{"compound": "the reaction SiH3CH3* → SiH2CH3* + H* on Si-terminated NbSi2(10-12) precovered with 9.1 Cl per nm²", "system": "1.53 nm² cell", "method": "harmonic transition-state theory on r2SCAN+rVV10//rev-vdW-DF2", "remark": "the same calculation in rev-vdW-DF2 missed its lab check on clean surfaces' barriers; the layer has a lower arrangement that the search missed; the surface itself rearranges; the layer rearranges into a higher form than its reference, and a lower one may exist; the search may have missed a lower arrangement of the layer; may include a further rebuilding of the surface; the barrier may be far too high, as the top wasn't joined to the reactant; getting through the layer probably has a higher barrier; no saddle, as the path falls straight to the products", "log10(sr) at 300 °C, with sr the reactive sticking coefficient without blocking by the layer": -5.9}
{"compound": "Si(100)-(2×1) with every dimer capped by one NH2 and one H, the NH2 groups aligned on one side of the row", "system": "Ga atom (bonded to 3 C, and to N of the surface) of intact adsorbed GaMe3, coverage 0.85 per nm²", "method": "PBEsol ΔSCF on r2SCAN+rVV10 geometries", "remark": "not checked against measurements", "Ga 2p3/2 binding energy shift relative to Ga bonded to 3 C in gas-phase trimethylgallium [eV]": -2.98}
{"compound": "the reaction 5 TiI4(g) + 32 SiHCl3(g) → Ti5Si3(s) + 9 SiCl4(g) + 20 SiCl3I(g) + 16 H2(g)", "method": "CCSD(T) with measured sublimation enthalpies and rev-vdW-DF2's formation energy of the solid", "heat of reaction at 298 K (ΔH) [eV]": 2.47}
{"compound": "otherwise H-covered diamond(111)", "system": "reaction BH2* → BH* + H* (decomposition of an adsorbed fragment; the group's H moves to a surface C atom that is two bonds from its site) at two neighbouring top atoms (C-BH2 and bare C), 0.88 nm² cell", "method": "r2SCAN+rVV10", "d_H–C (newly formed bond, final state) [Å]": 1.11}
{"compound": "cubic Pd", "space_group": "Fm-3m, #225", "system": "Pd-site Nb impurity at the edge dislocation (b = 1/2⟨110⟩), Burgers vector 1/2⟨110⟩, line along ⟨112⟩, glide plane (111), one defect per 9.5 Å of line", "method": "PBEsol", "remark": "the same calculation in r2SCAN missed its lab check in other metals", "binding energy to the dislocation (positive = attractive) [eV]": 0.06}
{"compound": "gas-phase reaction HfCpCl3 + cyclo[OSiH2OSiH2OSiH2OSiH2] → Hf(OSiH2OSiH2OSiH2OSiH2(cyclo[CHCHCHCHCH]))Cl3", "system": "second reactant: a molecular model of a siloxane ring of four Si; surface modeled: silica", "method": "transition-state theory with Eckart tunneling on ωB97M-V//ωB97X-D3(BJ)", "remark": "not checked against measurements; another of the model's groups binds in the highest saddle, which may lie too low", "common logarithm of the limiting high-pressure reaction probability per collision at 100 °C": -29.3, "common logarithm of the limiting high-pressure reaction probability per collision at 200 °C": -24.7, "common logarithm of the limiting high-pressure reaction probability per collision at 300 °C": -21.6, "common logarithm of the limiting high-pressure reaction probability per collision at 400 °C": -19.5}
{"compound": "wurtzite GaN", "space_group": "P63mc, #186", "system": "Sn(Ga)–Cd(Ga) center, charge +1, spin 1/2, about Cs symmetry, nucleus: Sn with 4 N at 2.02 to 2.05 Å, part of the defect, 5.2 Å from the atom with the most spin", "method": "DD-PBE0 on HSE06 geometries", "Voronoi spin population of the atom [electrons]": 0.001}
{"compound": "a-InGaO (In:Ga = 1:2)", "system": "O atom (neighbours Ga at 1.88 Å (which has 5 O), In at 2.06 Å (6 O), In at 2.17 Å (6 O); 3.12 Å from the defect) at an O vacancy (charge 0; the missing O was bonded to 3 Ga; nearest metals Ga at 1.5 Å, Ga at 1.5 Å, Ga at 2.4 Å, Ga at 3.0 Å and Ga at 3.0 Å), 1 eV broadening, energy scale calibrated to ZnO's measured peak", "method": "r2SCAN with half a core hole", "remark": "such values missed their lab check; a learned potential made the glass", "O K-edge onset energy (σ = 0.25 Mb) [eV]": 531.33, "centre of gravity of the oxygen K-edge X-ray absorption spectrum over 528–548 eV [eV]": 538.92, "O K-edge XAS peak position (1st of 5 peaks) [eV]": 532.6, "energy position of oxygen K-edge XANES peak 2 of 5 [eV]": 534.7, "position of the 3rd of 5 oxygen K-edge X-ray absorption peaks [eV]": 537.0, "photon energy of the 4th of 5 absorption maxima at the oxygen K edge [eV]": 540.5}
{"compound": "Ge-I", "system": "Va(Ge)–Ga(Ge) center, at the measured lattice, charge -2, spin 1/2, about Cs symmetry, nucleus: Ge with 4 Ge at 2.45 to 2.52 Å, 2.52 Å from the atom with the most spin, mean of 2 alike", "method": "PBEsol on HSE06 geometries", "remark": "probably depends on the cell's size; sensitive to the k-mesh", "Voronoi spin population of the atom [electrons]": 0.048}
{"compound": "bare Ti(0001)", "system": "reaction ZnEt2 → ZnEt* + Et* (dissociative adsorption), 1.19 nm² cell", "method": "RPBE//r2SCAN+rVV10", "remark": "not checked against measurements; its electronic state is in doubt; may bind too weakly, as it quenches the slab's magnetism in r2SCAN+rVV10; r2SCAN+rVV10's magnetism here may be an artefact", "adsorption energy of the reactant before it reacts (negative values mean binding) [eV]": -0.89}
{"compound": "EtOH adsorbed on bare anatase TiO2(001)", "system": "coverage 0.78 per nm², intact", "method": "r2SCAN+rVV10", "remark": "the real surface's reconstruction is left out; the surface is metastable, as it has a lower form; at best metastable, as a reacted form is lower in r2SCAN+rVV10; a bond of the surface opens", "adsorption energy (negative if bound) [eV]": -1.19}
{"compound": "amorphous SiO2 with a monoclinic HfO2(001) overlayer", "system": "Si atom (bonded to 4 O at 1.56 to 1.79 Å; 3.5 Å from the defect's centre; 2.9 Å into the amorphous SiO2 from the interface) at an O vacancy (charge +2; 3.4 Å into the amorphous SiO2 from the interface) in a stack", "method": "r2SCAN ΔSCF on HSE06 geometries", "remark": "atoms' shifts narrowly missed their lab check; one small model of the interface; atoms move off their sites; the frozen core made Si's shifts 12% too large in test molecules", "Si 2p core-level shift (CLS) referenced to the same atom in the defect-free cell [eV]": 1.06}